Within LDA, TiMo2Si2Ge4 (C2) (remark: doubtful: it includes the strain energy of another functional's geometry) is found to have an enthalpy of mixing ΔH_mix from the C222 end members TiMo2Ge6 and TiMo2Si6 of 23.20 meV atom⁻¹.